Calculated properties

thermal ALD of MoSi2 films on a (10-11)-oriented, Si-terminated hexagonal MoSi2 substrate by successive exposures to MoBr4 and SiH4, doses: 10 Pa for 2 s then 100 Pa for 10 s, with 5 s purges; a mean-field microkinetic model on rev-vdW-DF2 (worse than guessing on published processes) (remark: this model missed its lab check; growth from the precursor alone may be false; some by-products' volatility is assumed; saturation is unsure, as dense layers rebuild the surface; the precursor may go on decomposing, so the real window may end far lower; the film may be impure; a dose's limit may be the assumed depth at some temperatures); lower limit of the ALD temperature window (scanned from 50 to 400 °C) 200 °C; maximum deposition temperature within the ALD window, scanned from 50 to 400 °C 400 °C
amorphous In-Ga-Zn oxide (In:Ga:Zn = 2:1:1), nearest metal to an H on metal at an O vacancy holding one H (charge -1; with two electrons trapped on metals); LAK ΔSCF on r2SCAN geometries (remark: not checked against measurements; a learned potential made the glass; without the cell's charged background, about 0.2 eV higher per unit of positive charge; most sites may ionize in a larger cell; some sites include a lasting rearrangement of the glass; most sites are probably less stable than at charge +1); mean In 3d core-level binding-energy shift over 10 In sites (relative to the In mean in the defect-free film) -0.13 eV; In 3d BE shift vs. the defect-free film's In mean (lowest of 10 In sites) -0.58 eV; highest In 3d core-level shift among 10 In sites, relative to the mean In 3d binding energy of the defect-free film 0.15 eV; ΔBE(In 3d) vs. the defect-free film's In mean, avg. of the 6 sites bonded to 4 O + 1 H -0.03 eV; ΔBE(In 3d) vs. the defect-free film's In mean, avg. of the 4 sites bonded to 5 O + 1 H -0.29 eV; mean Zn 2p core-level binding-energy shift over 13 Zn sites (relative to the Zn mean in the defect-free film) -0.01 eV
monoclinic ZrO2, defect pair of Sr replacing Zr and N replacing O, charge +3, at a 3-fold site of O, C1 symmetry, local vibrational mode: the 2nd highest of 2, an asymmetric O-N-O stretch; PBEsol at r2SCAN's lattice (remark: its lab check passed, but had no case like this); harmonic vibrational frequency 1188 cm^-1
Si-CH3-capped amorphous SiO2 with 4.1 groups per nm², one impact of a neutral 25 eV Ar atom, incident along the normal, on a line that passes 0.98 Å from H 1.2 Å above the top and 1.54 Å from H 1.4 Å above the top, slab at 0 K; r2SCAN molecular dynamics (remark: not checked against measurements; one trajectory, not a mean; a learned potential made the glass); angle of reflection θr of Ar relative to the normal 41 °; Ar scattering angle on reflection (0 = undeflected) 139 °
amorphous SiCN:H with a hydrogen content of 21 at.% (simulation cell Si46N32C26H28), reaction Si-N + HCl → Si-Cl + H-N of one molecule with one Si-N bond, at one 1.73 Å bond picked as typical, with the attacked Si bonded to 2 N and 2 C, and the leaving N to 3 Si at angles of 121° and 122° to the bond, before the molecule comes; r2SCAN+rVV10 (remark: the glass is a bond-switching model); Bader charge on the attacked Si atom 2.95 e; Bader charge on the leaving N atom -2.30 e
zinc-blende ZnS (F-43m), Bi on Zn's site; r2SCAN with HSE06 band edges; zero-phonon line (ZPL) for hole capture at q = 0 2.46 eV; dFC (hole capture, initial charge state 0) 0.66 eV; ⟨ħω⟩ (h⁺ capture, initial q = 0) 22 meV; lower bound on the electron–phonon coupling strength (Huang–Rhys S) for hole capture at defect charge 0 30.1; ΔEb (classical, nonradiative hole capture, q = 0) 1.23 eV; FWHM at 300 K of the luminescence from hole capture by a centre of charge 0 0.45 eV
sphalerite-type CdTe, defect pair of In replacing Cd and Cl replacing Te, charge 0, atom: In with 3 Te at 3.10 Å and 1 Cl at 3.31 Å, part of the defect; r2SCAN ΔSCF (remark: such values missed their lab check, which had only other elements); In 3d core-level binding energy shift relative to substitutional In on the Cd site in charge state +1 -1.33 eV; initial-state In 3d binding-energy shift with respect to the In_Cd defect with charge +1 -1.62 eV; final-state component of the In 3d CLS (vs. In_Cd with q = +1) 0.29 eV
zircon-type HfSiO4, Co interstitial defect; r2SCAN (remark: a lower state may be missing); unpaired-spin count for q = +3 0.0; unpaired-spin count for q = +1 2; unpaired-spin count for q = 0 1; unpaired-spin count for q = -1 0.0; unpaired-spin count for q = -3 0.0; local magnetic moment on the Co atom in charge state +1, within its PAW sphere 1.88 μ_B
bare rutile GeO2(110), ordered monolayer of the carboxylic acid C9H18O2 (R-COOH → RCOO* + H*, R = octyl, H* on a surface anion), 3.74 molecules per nm², 2 per cell; optB88-vdW on rev-vdW-DF2 geometries (remark: not checked against measurements; sensitive to the slab's thickness); average reaction energy per adsorbate (uncoated surface and gas as reference, negative = favourable) -2.89 eV
ZrHfO4 (Pc), defect pair of Sc replacing Hf and Al replacing Hf, polar orthorhombic phase, Hf and Zr in alternate (001) planes, charge -1, spin 1/2, about C1 symmetry, nucleus: Hf with 7 O at 2.05 to 2.25 Å, 3.65 Å from the atom with the most spin; DD-PBE0 on HSE06 geometries (remark: this charge is never the stable one; the isotropic part lacks core polarization); A_iso(¹⁷⁷Hf) -6.53 MHz; ¹⁷⁷Hf anisotropic hyperfine parameter b (A∥ = a + 2b) 0.26 MHz
β-Ga2O3 (C2/m), defect pair of a missing O atom and Ca replacing Ga, on the O site with 3 Ga neighbours at a mean 1.91 Å and the Ga site with 6 O neighbours at a mean 2.00 Å, net spin 1 μB at charge 0 and 0 μB at charge -1, in a metastable form at charge -1; r2SCAN (remark: one charge is never the lowest (negative U); such values missed their lab check); reorganization energy in charge state 0, from the optimized geometry of charge state -1 1.31 eV; Huang–Rhys factor on the q = 0 potential energy surface, starting from the q = -1 structure 51; effective vibrational quantum ħΩ at charge 0 along the generalized coordinate Q between charge states 0 and -1 22 meV; reorganization energy in charge state -1, from the optimized geometry of charge state 0 1.06 eV; Huang–Rhys factor on the q = -1 potential energy surface, starting from the q = 0 structure 40; effective vibrational quantum ħΩ at charge -1 along the generalized coordinate Q between charge states 0 and -1 21 meV
zinc-blende InP (F-43m), defect pair of antisite P on the In sublattice and Cd replacing In, charge -1, C1 symmetry, local vibrational mode: the 10th highest of 10, in a phonon gap; r2SCAN; fraction of the mode's kinetic energy localized on the defect's P atom 0.24; proportion of the vibrational mode's kinetic energy localised on one phosphorus atom 2.28 Å from the defect's phosphorus 0.23; fraction of the mode's kinetic energy on a nearby In atom (larger contribution of 2 such atoms) 0.07; proportion of the vibrational mode's kinetic energy localised on one phosphorus atom 2.26 Å from the defect's phosphorus 0.07; fractional contribution of a nearby indium atom to the kinetic energy of the mode (lesser of 2 such contributions) 0.06; proportion of the vibrational mode's kinetic energy localised on one phosphorus atom 2.23 Å from the defect's phosphorus 0.06